Simulation summary

LuSc$_3$Au$_4$Sn$_4$ (P$\bar{4}$3m)
functional: PET-OMAD-S (machine-learned potential)
bulk modulus B$_0$: 93 GPa

1T-LiTiS2 (P-3m1), neutral Li interstitial, 36-atom cell
functional: DFT (PBEsol)
electronic density of states near the Fermi level (within about 0.4 eV): 0.433 states/eV per atom

ordered Sn$_{0.3}$Si$_{0.7}$ (Cm), neutral Si-site vacancy (site 1 of 7), supercell of 30 atoms
functional: hybrid DFT (HSE06)
remark: doubtful: the moment doesn't fit the electron count, so bands are partly filled on this k-mesh
theoretical electronic gap between occupied and empty levels: 0.000 eV
M$_{tot}$ per cell: 1 μB
largest atomic spin magnetic moment: 0.166 μB

Ga$_5$BP$_6$ (P3m1), neutral Ga-on-P antisite (site 3 of 6), 36-atom cell, chemical potentials of the pure elements
functional: PBEsol+D3(BJ)
remark: doubtful
energy of formation: 2.3 eV

cubic perovskite RbMgF$_3$
functional: DFT (PBE)
theoretical max. energy gap near E$_F$: 6.944 eV
theoretical electronic gap between occupied and empty levels: 6.944 eV

LiC$_6$ (Cmmm), substitutional B on the C site, substitution level 1/24
functional: PBE+D3
electronic density of states near the Fermi level (within about 0.4 eV): 0.142 states/eV per atom

ordered NbSe$_{1.75}$Te$_{0.25}$ (P3m1), substitutional Ta on the Nb site (site 4 of 4), substitution level 1/12
functional: PBE+D3(BJ)
remark: doubtful
electronic density of states near the Fermi level (within about 0.4 eV): 0.732 states/eV per atom

CrOCl, substitutional Sn on the Cr site in a sheet, substitution level 1/8
functional: DFT (r2SCAN)
M$_{tot}$ per cell: 20 μB
largest atomic spin magnetic moment: 2.409 μB

Zr$_2$AlN MAX phase
functional: PET-OMAD-S (machine-learned potential)
ΔH$_f$: -1.2 eV/atom

Nb2Cr2CN (P4mm)
functional: SevenNet-0 (machine-learned potential)
mean atomic volume: 11 A^3/atom

ordered Zr$_{0.5}$Ti$_{0.5}$O$_2$ (I$\bar{4}$m2), substitutional Bi on the Ti site, biaxial ε$_∥$ = -1% on (001), doping level 1/5
functional: DFT (PBEsol)
M$_{tot}$ per cell: 1 μB
largest atomic spin magnetic moment: 0.110 μB

Zn$_2$SnGeS$_6$ (R3)
functional: DFT (PBE)
mass density: 4.338 g/cm³
mean NN distance: 2.437 Å
lattice parameter along the a axis: 6.321 Å
lattice constant c: 17.07 Å
mean separation ⟨d⟩ between tin and its 6 closest neighbors: 2.611 Å
mean separation ⟨d⟩ between germanium and its 6 closest neighbors: 2.471 Å

ordered Hf$_{0.5}$Zr$_{0.5}$Br$_4$ (P2)
functional: PET-MAD-S 1.6+D3(BJ) (machine-learned potential)
ΔH$_f$: -1.8 eV/atom

W$_3$S$_4$Se$_2$ (Cm), two-dimensional structure, number of layers: 1
functional: optB88-vdW
remark: doubtful: it includes the strain energy of another functional's geometry
ΔH$_f$: -0.8 eV/atom

AuCuSnBi (P3m1), (11$\bar{2}$0) surface plane, 8.9 Å thick film
functional: DFT (PBE)
electronic density of states near the Fermi level (within about 0.2 eV): 0.444 states/eV per atom

4H-SnS$_2$ (P6$_3$mc), two-dimensional structure, N = 5 layers
functional: PBE+D3(BJ)
mean NN distance: 2.580 Å
thickness d from the bottommost to the topmost atom: 26.32 Å
average spacing between adjacent layers: 5.840 Å